Calculated properties

Experimentally, ScB2 (P6/mmm) has a work function of 2.9 eV (298 K).
Q: What does r²SCAN give for the (11-22) facet of AlB2-type ScB2?
A: The workfunction is 3.67 eV.

Task: estimate the r²SCAN result for the (191) facet of orthorhombic Ga2Os5Ta2 (space group Cmcm).
Answer: workfunction 4.77 eV

Task: estimate the r²SCAN result for the (11-22) facet of hexagonal Co3Nb2Ge (space group P63/mmc).
Answer: workfunction 4.26 eV

Task: estimate the r²SCAN result for the (331) surface of Heusler Ni2TiGa (space group Fm-3m) (no spin).
Answer: workfunction 3.97 eV

Task: estimate the r²SCAN result for the (131) facet of monoclinic Ta2HfC3 (space group C2/m).
Answer: workfunction 3.31 eV

Q: What does r²SCAN give for the (111) facet of orthorhombic Co3B (space group Pnma)?
A: The workfunction is 4.53 eV.

Task: estimate the r²SCAN result for the (15-1) facet of monoclinic Pd3Ni2 (space group C2/c).
Answer: workfunction 4.80 eV

Q: What does r²SCAN+D4 give for the (112) surface of Au5Bi2Sb4 (space group C2/c)?
A: The workfunction is 4.61 eV.

Task: estimate the r²SCAN result for the (20-21) surface of MnGe (space group P63/mmc).
Answer: workfunction 4.44 eV

Q: What does r²SCAN give for the (0001) facet of hexagonal Nb3AgS6 (space group P63/mcm)?
A: The workfunction is 4.54 eV.

Task: estimate the r²SCAN result for the (0001) facet of rhombohedral Al5Co4Mn (space group R-3m).
Answer: workfunction 3.92 eV

Q: What does r²SCAN give for the (12-32) facet of trigonal CoFe2 (space group P-3m1)?
A: The workfunction is 4.21 eV.

Q: What does r²SCAN give for the (0001) surface of Ni3Ga4 (space group R-3m) (no spin)?
A: The workfunction is 4.67 eV.

Task: estimate the r²SCAN result for the (311) surface of Ti2Ir2PtZn (space group Cmmm).
Answer: workfunction 4.58 eV

Q: What does r²SCAN give for the (102) facet of orthorhombic ZnMnRbAs2 (space group Pnma)?
A: The workfunction is 3.20 eV.

Task: estimate the r²SCAN result for the (101) surface of Sc3WRu4 (space group P4/mmm).
Answer: workfunction 3.65 eV